First-principles data

compound & space group & system & functional & mean nearest-neighbour distance [angstrom] & mean Se-site bond distance (CN = 3) [angstrom] \\
\hline
Sn$_3$PtSe$_8$ & #2 & at the lattice parameters of Sn$_3$PtS$_8$ & PBE+D3(BJ) & 2.591 & 2.624 \\